Calculated properties

Q: What does DFT (r2SCAN) give for the point defect Si(i) in 4H-SiC (4H structure, charge state -2, defect point group C1) (remark: further local modes may be missing)?
A: The mean distance from Si to 2 C neighbours (for the defect's Si) is 1.859 Å and the net spin moment is 0 μB.